Q: What does PET-MAD-S 1.6+D3(BJ) (machine-learned potential) give for Zr4N4AtI3 (#42)?
A: The shear modulus (Hill average) is 25.57 GPa, the Young's modulus (Hill average) is 62.47 GPa, the highest zone-centre vibration of the computed cell is 712.4 cm⁻¹, the energy of mixing from ZrNAt and ZrNI in the Pmmn structure is 5.374 meV/atom and the Poisson's ratio (Hill average) is 0.222.

Task: estimate the EAM (force field) result for the (100) facet of ZrPd2Al5 (#139) (6.1 Å thick).
Answer: surface energy 1.15 J/m²

Q: What does r2SCAN give for a Ga atom occupying a Mg lattice site (Ga_Mg) in MgNi2O4 (#141) (site fraction 1/4)?
A: The lattice constant a is 5.633 Å, the lattice constant c is 8.717 Å, the mean distance from the doped site to its 4 nearest neighbours is 1.869 Å and the change in volume per atom is -0.148 %.

Q: What does r2SCAN give for the (110) facet of Hf3Au5 (#123) (9.9 Å thick)?
A: The mean distance to the nearest neighbour is 2.814 Å, the distance between the film's outermost nuclei is 7.751 Å and the shortest distance between two atoms is 2.734 Å.

Q: What does r2SCAN give for Mn substituting for Ti (site 1 of 2) in Zr2Ti4NbN7 (Immm) (25% Mn)?
A: The lattice constant a is 3.100 Å, the lattice constant b is 4.372 Å, the lattice constant c is 21.82 Å, the mean distance from the doped site to its 6 nearest neighbours is 2.222 Å and the change in volume per atom is 1.171 %.

Q: What does HSE06 give for a S atom occupying a P lattice site (S_P) (site 2 of 3) in In6P5As (#115) (site fraction 1/10)?
A: The calculated widest gap near the Fermi level is 0.816 eV and the calculated gap between filled and empty levels is 0.000 eV.

Q: What does PBEsol give for PtNi8 (I4/mmm)?
A: The density of states within about 0.2 eV of the Fermi level is 1.639 states/eV per atom, the spin polarisation near the Fermi level is -74.77 %, the shear modulus (Hill average) is 104.6 GPa, the Young's modulus (Hill average) is 273.2 GPa, the elastic constant C11 is 402.2 GPa and the elastic constant C12 is 113.2 GPa.

Task: estimate the HSE12s result for KGdTe4 (P4/nbm).
Answer: largest spin moment on one atom 7.120 μB

Q: What does r2SCAN give for a neutral Cd vacancy (V_Cd) (site 2 of 4) in Cd2SSe (#8) (32-atom simulation cell)?
A: The calculated widest gap near the Fermi level is 1.439 eV and the calculated gap between filled and empty levels is 0.000 eV.

Task: estimate the optB86b-vdW result for the (10-10) facet of TaNi3 (#194) (8.8 Å thick) (remark: doubtful: it includes the strain energy of another functional's geometry).
Answer: surface energy 2.68 J/m²

Task: estimate the r2SCAN+D3(BJ)-ATM result for the (101) facet of TiAu2 (#139) (6.3 Å thick).
Answer: work function 4.74 eV

Q: What does PET-OMat-S (machine-learned potential) give for a vanadium atom occupying an Al lattice site (site 2 of 2) in D022 titanium trialuminide (#139) (site fraction 1/27)?
A: The substitution energy is 0.97 eV.

Task: estimate the LDA result for the (110) facet of Pd2AgSb (#225) (4.6 Å thick).
Answer: density of states within about 0.2 eV of the Fermi level 0.505 states/eV per atom

Q: What does PET-MAD-S 1.6 (machine-learned potential) give for Sc substituting for Ta in Ta2N (P-31m) (1 in 18)?
A: The substitution energy is -0.89 eV.

Q: What does HSE06 give for the (110) surface of Rb2LiAlH6 (Fm-3m) (5.6 Å film)?
A: The electron affinity is 1.52 eV.

Q: What does rVV10 give for a neutral Pt vacancy (Vac_Pt) (site 2 of 2) in VPt3Te8 (#164) (36-atom simulation cell)?
A: The density of states within about 0.4 eV of the Fermi level is 0.617 states/eV per atom, the spin polarisation near the Fermi level is 33.62 %, the net spin moment of the cell is 4.766 μB and the largest spin moment on one atom is 1.853 μB.